First-principles data

DD-PBE0 on HSE06 geometries run on wurtzite GaN [P63mc], Cd on Ga's site next to In on Ga's site, charge 0, spin 1/2, about Cs symmetry, nucleus: Ga with 4 N at 1.93 to 1.95 Å, 1.94 Å from the atom with the most spin finished: ⁶⁹Ga nuclear quadrupole coupling eQV_zz/h = 11.5 MHz, net spin within the atom's Voronoi cell = -0.007 electrons
r2SCAN on HSE06 geometries run on beta-Ga2O3 [C2/m], Be–H defect pair (Be(Ga)–H(i)), charge +1, spin 1/2, on the Ga site with 4 O at a mean 1.84 Å, about C1 symmetry, nucleus: Ga with 4 O at 1.83 to 1.87 Å, 3.23 Å from the atom with the most spin finished: ⁶⁹Ga nuclear quadrupole coupling eQV_zz/h = 20.7 MHz, net spin within the atom's Voronoi cell = -0.003 electrons